Computed values

monoclinic iron niobium telluride FeNbTe<sub>4</sub> (space group P2/m, #10), at a pressure of 3 GPa by rev-vdW-DF2 -> cell parameter a 6.125 Å, cell length b 3.655 Å, unit-cell parameter c 6.307 Å, density 7.754 g/cm³, mean distance to the closest neighbouring atom 2.627 Å, average of the 3 shortest interatomic distances from the Te site 2.680 Å